compound & space group & theory & magnetic moment per atom [μ_B/atom] \\
\hline
LuAlTe$_3$ & C2/m & HSE06+D3 & 0.00 \\